Relaxed structures from a DFT study of an O vacancy near the interface of ZrO2/SiO2 on Si(001)

They can include metastable forms and reference structures, such as a clean host or a free molecule. Learned potentials proposed many of the starting structures, and made any amorphous part.

A periodic cell (H8O259Si244Zr66), relaxed in HSE06:
577
Lattice="10.8885 10.8885 0 -10.8885 10.8885 0 1.0815 -0.3679 38.1182" pbc="T T T"
O -2.565 8.111 0.224
O -8.032 13.615 0.187
O 2.859 13.615 0.17
O -2.566 18.997 0.241
Si -1.431 9.272 0.284
Si -6.856 14.739 0.317
Si 4.035 14.739 0.302
Si -1.424 20.15 0.3
Si 2.001 7.058 0.396
Si 1.599 12.617 0.429
Si 2.004 17.935 0.394
Si 1.592 1.736 0.453
Si -3.695 6.981 0.507
Si -6.79 9.388 0.455
Si 4.108 9.389 0.456
Si -3.687 17.86 0.525
Si -1.712 3.573 0.65
Si -3.387 12.679 0.58
Si 7.507 12.684 0.599
Si -1.715 14.457 0.637
Si 0.239 8.152 1.568
Si -8.067 10.941 1.65
Si 2.827 10.944 1.643
Si 0.245 19.028 1.575
Si 3.02 5.462 1.739
Si -2.416 10.905 1.734
Si 8.479 10.902 1.741
Si -5.216 13.661 1.681
Si 5.67 13.667 1.681
Si 3.026 16.344 1.737
Si -2.589 5.39 1.816
Si -5.257 8.194 1.772
Si 5.634 8.19 1.777
Si -2.581 16.268 1.825
Si 0.098 2.764 1.891
Si 0.101 13.644 1.868
Si -1.108 6.795 3.014
Si -9.364 9.529 3.026
Si 1.526 9.535 3.02
Si -6.62 12.264 3.003
Si 4.27 12.266 3.001
Si -1.104 17.675 3.021
Si 1.558 4.16 3.097
Si -6.55 6.796 3.147
Si -3.859 9.571 3.072
Si 7.033 9.568 3.075
Si 1.557 15.04 3.086
Si -1.109 1.289 3.22
Si -3.968 4.108 3.178
Si 4.337 6.797 3.15
Si -1.108 12.178 3.208
Si -3.966 14.989 3.181
Si -7.979 8.185 4.41
Si -2.487 8.163 4.393
Si 2.907 8.189 4.407
Si -5.263 10.913 4.409
Si 5.626 10.913 4.408
Si -7.962 13.626 4.403
Si 2.925 13.625 4.399
Si -2.485 19.047 4.395
Si -2.545 2.707 4.459
Si 0.206 5.49 4.462
Si -10.637 10.83 4.521
Si 0.251 10.834 4.515
Si -2.541 13.592 4.458
Si 0.211 16.369 4.462
Si -5.251 5.463 4.559
Si -5.25 16.349 4.557
Si -1.16 4.089 5.794
Si 4.25 4.077 5.829
Si -3.835 6.831 5.825
Si 1.563 6.844 5.802
Si -6.606 9.538 5.785
Si -1.154 9.494 5.817
Si 4.282 9.54 5.783
Si -3.908 12.248 5.803
Si 6.977 12.249 5.803
Si -9.285 12.255 5.81
Si 1.602 12.256 5.808
Si -1.158 14.974 5.795
Si 4.247 14.965 5.825
Si -3.835 17.717 5.825
Si 1.565 17.726 5.802
Si -1.156 20.378 5.821
Si -2.527 10.882 7.137
Si 8.358 10.88 7.136
Si 0.209 2.724 7.153
Si -2.501 5.444 7.187
Si 2.906 5.47 7.157
Si -5.23 8.186 7.161
Si 0.204 8.156 7.189
Si 5.657 8.186 7.159
Si -7.94 10.901 7.184
Si 2.947 10.902 7.182
Si -5.252 13.613 7.165
Si 0.21 13.611 7.155
Si 5.631 13.612 7.163
Si -2.499 16.331 7.187
Si 2.906 16.354 7.159
Si 0.204 19.038 7.189
Si -1.176 1.356 8.495
Si -3.894 4.076 8.519
Si 1.558 4.111 8.51
Si -6.597 6.803 8.513
Si 4.292 6.806 8.514
Si -9.32 9.521 8.521
Si -3.862 9.541 8.524
Si 1.569 9.526 8.524
Si 7.022 9.54 8.525
Si -1.175 12.246 8.5
Si -6.576 12.26 8.547
Si 4.309 12.26 8.548
Si -3.89 14.965 8.524
Si 1.557 14.996 8.515
Si -1.147 6.802 8.558
Si -1.148 17.687 8.562
Si 11.053 10.861 9.848
Si 2.951 2.781 9.857
Si -5.246 5.439 9.885
Si 0.207 5.437 9.907
Si 5.646 5.441 9.886
Si -7.939 8.172 9.883
Si -2.524 8.171 9.902
Si 2.95 8.177 9.884
Si 8.361 8.169 9.902
Si -5.194 10.904 9.894
Si 0.165 10.864 9.855
Si 5.688 10.904 9.896
Si -2.541 13.592 9.883
Si 8.342 13.588 9.876
Si 2.948 13.665 9.864
Si 0.207 16.322 9.913
Si 1.559 1.373 11.088
Si 1.557 12.262 11.104
Si -1.208 4.078 11.213
Si -3.903 6.807 11.241
Si 1.583 6.815 11.241
Si 6.985 6.809 11.248
Si -6.531 9.522 11.221
Si 4.353 9.526 11.23
Si -1.203 14.967 11.23
Si 1.583 17.7 11.245
Si 4.313 4.1 11.295
Si -1.185 9.532 11.29
Si 9.702 9.53 11.286
Si -3.863 12.24 11.313
Si 7.023 12.238 11.312
Si 4.312 14.985 11.296
Si 0.168 2.645 12.446
Si -7.919 10.969 12.413
Si 2.962 10.966 12.432
Si 0.172 13.536 12.471
Si -2.554 5.453 12.595
Si 2.963 5.512 12.631
Si 0.216 8.165 12.603
Si -2.552 16.348 12.607
Si 2.962 16.393 12.635
Si 0.215 19.054 12.601
Si -5.206 8.166 12.66
Si 5.681 8.171 12.668
Si -2.56 10.842 12.725
Si 8.327 10.839 12.722
Si -5.214 13.613 12.682
Si 5.672 13.61 12.684
Si 1.523 4.034 13.718
Si -9.216 9.599 13.749
Si 1.531 14.924 13.748
Si 1.664 9.593 13.773
Si -6.614 12.195 13.947
Si 9.785 12.203 13.943
Si -1.165 6.807 13.952
Si -1.108 12.201 13.961
Si 4.273 12.197 13.957
Si 7.013 15 14.049
Si -1.159 17.702 13.966
Si -6.63 6.901 14.078
Si 4.25 6.912 14.085
Si -3.879 15.003 14.053
Si -3.886 9.468 14.177
Si 7.007 9.47 14.186
Si 2.614 2.515 15.079
Si 0.04 5.168 15.082
Si 2.619 13.397 15.109
Si 0.038 16.06 15.102
Si 0.566 0.177 15.168
Si -2.165 2.954 15.212
Si -7.609 8.761 15.22
Si 3.28 8.774 15.248
Si -5.796 10.392 15.247
Si 0.557 11.06 15.194
Si -2.172 13.846 15.224
Si 5.098 10.397 15.255
Si -5.03 5.747 15.357
Si 5.856 5.756 15.351
Si -2.649 7.834 15.496
Si 8.245 7.838 15.516
O 1.561 1.389 15.621
O 1.557 12.271 15.626
O -1.05 4.071 15.685
O -1.059 14.966 15.696
O -3.829 6.756 15.8
O 7.063 6.757 15.795
H 0.829 5.792 16.166
H 0.811 16.681 16.199
O 3.038 3.35 16.407
O 8.172 13.075 16.545
O 3.037 14.183 16.466
O 0.324 10.247 16.6
H -5.523 10.818 16.649
O -2.724 13.085 16.56
O 0.313 21.114 16.556
O 2.507 8.667 16.722
H 5.374 10.825 16.656
O 2.486 19.512 16.679
O 5.144 5.389 16.768
O 5.151 16.247 16.771
O -1.973 8.092 16.978
O -1.99 18.967 17.015
Si 1.289 20.232 17.525
Si 1.297 9.365 17.572
Si 2.583 3.397 17.957
O -0.846 5.923 18.017
Si 2.576 14.258 18.014
O -4.411 14.422 17.978
O 6.467 14.375 17.977
O 1.07 4.003 18.1
Si -3.02 13.599 18.065
Si 7.877 13.586 18.051
O 1.067 14.884 18.135
O -0.854 16.81 18.074
Si 5.32 4.639 18.177
Si -1.091 7.511 18.223
O 0.349 8.243 18.243
Si 5.321 15.495 18.182
O 0.347 19.134 18.238
Si -1.093 18.401 18.257
O -1.661 3.488 18.511
O -8.246 12.791 18.537
O -1.66 14.367 18.535
O 3.824 4.198 18.653
Si -0.386 4.505 18.667
O -8.909 10.256 18.664
O 1.964 10.257 18.745
O 2.624 12.787 18.653
O 3.828 15.071 18.677
Si -0.388 15.386 18.708
O -3.394 12.382 19.032
O 7.548 12.363 19.028
O -4.944 5.524 19.362
O 5.928 5.567 19.358
Si -8.826 11.642 19.487
Si 2.046 11.63 19.603
O -1.853 7.745 19.66
O -1.819 18.672 19.71
O 0.565 1.233 19.905
O 0.544 12.102 20.011
O -4.251 10.094 20.053
O 6.681 10.085 20.052
O -0.177 4.728 20.244
Si -3.369 11.438 20.331
Si 7.575 11.426 20.329
O -0.177 15.6 20.286
O -1.788 11.122 20.565
O 9.157 11.1 20.566
O -7.92 11.479 20.81
Si -4.514 5.167 20.882
O 2.925 11.459 20.944
Si -4.512 16.083 20.873
Si -0.446 0.998 21.12
O -3.066 15.439 21.146
O -3.069 4.51 21.158
Si -0.522 11.888 21.179
Si -1.664 7.979 21.259
Si -1.679 18.886 21.317
Zr -4.914 8.796 21.376
Zr 5.982 8.807 21.369
O -5.594 15.035 21.507
O 5.279 15.038 21.54
O -4.507 6.632 21.584
O 6.351 6.656 21.588
O -0.476 8.923 21.627
O -6.762 8.182 21.733
O -3.849 12.117 21.71
O 7.093 12.103 21.706
O 3.284 5.769 21.76
O 3.222 16.615 21.783
O -0.54 19.849 21.776
O -0.82 2.379 21.944
Zr -1.167 4.438 21.863
Zr -1.179 15.334 21.901
O 4.139 8.246 21.986
O -0.872 13.281 21.992
O -1.532 6.566 22.11
O -3.005 8.542 22.069
O 7.844 8.562 22.099
O -1.565 17.469 22.148
O 2.854 3.161 22.192
Si 3.905 4.366 22.265
O 1.553 7.655 22.279
O 2.853 14.026 22.281
Si 3.893 15.246 22.309
O 1.575 18.6 22.252
O 0.297 0.291 22.382
Si 3.052 18.086 22.419
Si 3.031 7.181 22.487
O 0.102 11.139 22.478
O -5.508 10.251 22.673
O 5.394 10.28 22.662
Zr -7.743 11.919 22.715
Zr 3.137 11.915 22.864
O 0.414 4.755 23.201
Zr 0.686 9.205 23.214
O 0.382 15.672 23.242
Zr 0.755 20.126 23.236
Zr -3.285 6.633 23.38
O 2.571 9.947 23.388
O -8.209 9.989 23.389
Zr -3.312 17.525 23.421
Zr -4.315 11.75 23.609
Zr 6.598 11.752 23.601
O -6.068 12.767 23.66
O 4.9 12.831 23.664
O 1.681 1.796 23.836
O 1.576 12.681 23.83
O 3.875 4.569 23.922
O -4.426 15.908 23.949
Zr -0.402 1.547 24.031
O -2.01 4.855 23.993
O -4.397 5.036 23.969
O 3.869 15.47 23.963
O -2.041 15.772 24.038
O 3.366 7.199 24.149
O -4.971 7.635 24.111
Zr -0.483 12.407 24.106
O -2.494 12.897 24.115
O 8.454 12.867 24.093
O 3.412 18.129 24.076
Zr 1.882 3.812 24.236
O 5.889 7.621 24.157
Zr 4.448 9.203 24.233
Zr -6.399 9.246 24.326
Zr 1.839 14.702 24.265
Zr -0.408 6.005 24.757
O -2.103 7.415 24.84
O 0.585 7.837 24.782
O 10.71 10.64 24.845
Zr -0.46 16.928 24.814
O 0.595 18.742 24.797
O -0.353 10.585 24.904
O -2.155 18.345 24.873
O -4.509 10.148 24.957
O 6.247 10.172 24.985
Zr 5.031 5.932 25.112
Zr 7.545 14.503 25.132
Zr 5.042 16.85 25.09
O 3.719 11.226 25.169
Zr -3.389 14.523 25.159
O 0.145 3.044 25.345
O -6.991 11.091 25.351
O 0.109 13.944 25.383
O 1.423 5.488 25.495
O 1.377 16.363 25.536
O -4.358 12.605 25.613
O 6.599 12.594 25.608
Zr -6.374 13.098 25.837
Zr 4.556 13.118 25.805
O 2.707 3.049 26.003
O 2.713 13.888 26
Zr 2.146 7.319 26.146
O 3.697 8.785 26.131
O -5.311 14.917 26.085
O 5.63 14.932 26.081
O -7.189 8.673 26.151
Zr 2.137 18.184 26.157
O 6.718 6.292 26.453
O -4.195 6.373 26.488
O 3.766 6.049 26.649
O 8.67 9.785 26.624
O 3.746 16.88 26.613
O -1.009 5.971 26.666
O -1.08 16.906 26.7
Zr -2.452 7.458 26.847
Zr 6.882 10.668 26.843
Zr 8.34 7.596 26.888
O -2.439 9.627 26.877
Zr 10.611 10.431 26.923
Zr -4.116 10.73 26.865
O -2.868 3.782 27.024
O 1.279 9.143 27.011
Zr -0.436 10.381 26.962
Zr 3.018 10.5 27.008
O 1.423 11.654 26.995
O 1.588 0.762 27.071
Zr -7.718 10.396 27.147
O -2.902 14.655 27.053
O 1.35 20.015 27.069
O -0.889 1.461 27.19
O -0.997 12.313 27.183
Zr 0.993 2.694 27.271
Zr 0.943 13.604 27.285
O 4.698 11.842 27.451
O -6.207 11.976 27.555
O 6.538 8.875 27.694
Zr -4.358 4.946 28.021
Zr -4.367 15.845 28.041
O -0.816 7.904 28.128
O -0.868 18.835 28.141
O 1.904 6.867 28.182
O 1.896 17.734 28.197
O -0.461 3.922 28.334
O -3.643 12.07 28.327
O 7.275 12.056 28.283
O -0.49 14.814 28.327
Zr -1.972 2.509 28.53
O 2.257 3.784 28.466
Zr -2.011 13.387 28.549
O 2.266 14.659 28.45
O -2.76 6.145 28.64
O 4.935 14.635 28.633
Zr 3.398 16.363 28.633
Zr 3.408 5.477 28.66
O -5.974 14.687 28.675
O -2.82 17.093 28.676
Zr -0.824 5.865 28.901
O -5.671 6.507 28.933
Zr -0.891 16.773 28.879
O 5.229 6.471 28.985
O 2.837 9.704 28.993
O -0.262 10.324 29.041
O 10.663 10.337 29.022
Zr 0.897 8.529 29.127
O -7.985 9.625 29.109
Zr 0.868 19.409 29.156
Zr 5.613 12.784 29.338
Zr -5.3 12.812 29.381
Zr 5.792 8.392 29.537
Zr -5.258 8.475 29.506
O 0.908 12.774 29.516
O 7.319 14.364 29.544
O 0.888 1.897 29.559
O -3.581 14.377 29.577
O 5.415 10.551 29.808
O -5.488 10.654 29.946
O 3.736 12.433 30.031
O -7.195 12.474 30.081
O 0.234 6.97 30.276
O 0.177 17.858 30.278
Zr 2.317 3.021 30.381
O -3.582 8.343 30.395
O -1.629 12.765 30.436
O 9.237 12.755 30.424
Zr 2.35 13.878 30.359
O 2.85 5.157 30.529
O 2.885 16.022 30.513
O 7.391 8.26 30.552
Zr 3.603 10.396 30.672
Zr -7.287 10.467 30.766
Zr 0.005 11.394 30.751
Zr 10.883 11.385 30.759
O -1.309 4.662 30.933
O -1.321 15.546 30.938
O 0.994 9.402 31.037
O 4.453 8.542 31.075
O -6.423 8.582 31.126
O 0.922 20.276 31.064
O -5.041 13.436 31.45
O 5.864 13.403 31.409
Zr -2.963 14.17 31.578
Zr 7.933 14.15 31.555
O 1.92 0.895 31.822
O 1.96 11.8 31.773
O 1.066 3.738 31.892
O 1.08 14.605 31.851
Si -3.185 8.479 31.968
Si 7.713 8.451 32.122
O 3.518 3.453 32.238
Si -0.302 4.549 32.181
O -3.798 4.95 32.246
O -1.704 7.947 32.182
O 3.545 14.324 32.215
Si -0.288 15.413 32.159
Zr 0.282 7.938 32.306
O -3.797 15.86 32.282
Zr 0.274 18.802 32.34
O 2.432 7.264 32.445
O -3.421 10.005 32.427
O 2.438 18.14 32.436
O -1.712 18.788 32.383
O 7.458 9.993 32.508
O -0.996 10.995 32.455
O 9.877 11 32.463
Zr 2.54 16.108 32.632
Zr 2.527 5.238 32.653
Si -6.07 13.535 32.703
Si 4.849 13.521 32.682
O 0.334 5.887 32.804
O -4.311 7.619 32.836
O -3.042 12.633 32.805
O 7.837 12.636 32.813
O 0.364 16.741 32.791
O 6.529 7.627 32.95
O -7.705 9.887 32.934
O 3.206 9.887 32.877
Si -2.476 11.158 33.085
Si 8.412 11.168 33.115
O -6.669 12.058 33.066
O 4.259 12.051 33.059
O 4.777 16.9 33.147
Si -4.465 5.998 33.241
O 4.752 5.994 33.159
Zr -6.815 8.005 33.173
Zr 4.083 8.012 33.159
Si -8.176 11.411 33.21
Si 2.75 11.413 33.16
O -1.099 3.647 33.301
Si 6.395 5.981 33.296
O -1.08 14.516 33.287
O 5.44 14.218 34.033
O 0.259 8.755 34.114
O -5.471 14.224 34.054
O 0.297 19.621 34.145
O 1.897 0.825 34.531
O 1.927 11.711 34.481
O 2.432 5.263 34.608
O 2.456 16.135 34.591
O -3.677 5.9 34.665
O -2.653 10.966 34.706
O 8.269 10.991 34.736
O -3.695 16.76 34.713
Si -0.886 14.341 34.938
Si -0.895 3.478 34.952
O 3.427 7.664 35.013
O 3.421 18.537 35.024
O 0.627 2.93 35.316
O 0.637 13.797 35.299
O -1.632 7.494 35.436
O -2.07 13.386 35.44
O 3.485 2.551 35.549
O -1.263 4.941 35.519
O 3.496 13.44 35.527
O 8.807 13.42 35.465
O -1.265 15.8 35.511
O -1.622 18.356 35.458
Si 2.446 6.508 35.635
Si -0.146 8.175 35.557
Si 1.968 12.855 35.637
Si -5.777 13.695 35.578
Si 5.12 13.699 35.56
Si 2.452 17.368 35.636
Si -0.132 19.032 35.577
Si 1.951 1.985 35.669
Si -2.409 6.096 35.669
Si -3.07 12.139 35.737
O -4.68 12.479 35.704
O 6.214 12.482 35.706
Si -2.404 16.957 35.687
Si 7.824 12.16 35.758
O 0.944 7.04 35.913
O 0.944 17.88 35.923
O -0.098 9.242 36.81
O -5.452 14.684 36.835
O 5.439 14.689 36.819
O -0.078 20.102 36.824
O 1.866 1.277 37.123
O 2.859 5.928 37.096
O 1.888 12.142 37.091
O 2.872 16.793 37.097
O -3.052 6.038 37.158
O -2.734 11.681 37.241
O -3.032 16.898 37.182
O 8.156 11.695 37.259
H -0.148 3.626 37.439
H -5.062 9.595 37.363
H 5.839 9.592 37.365
H -0.155 14.519 37.427
O -6.79 7.889 38.098
O 4.104 7.893 38.101
